According to DD-PBE0 on HSE06 geometries, the K_Ga defect in wurtzite gallium nitride (space group P6₃mc, hexagonal) (charge +1, spin 3/2, about Cs symmetry, nucleus: Ga with 4 N at 1.92 to 1.94 Å, 1.94 Å from the atom with the most spin, mean of 4 alike) (remark: a state with opposed spins is lower; the ground state is unsure; the isotropic part lacks core polarization) has an isotropic hf interaction constant a of ⁶⁹Ga of -30.4 MHz and a ⁶⁹Ga anisotropic hyperfine parameter b (A∥ = a + 2b) of 0.43 MHz.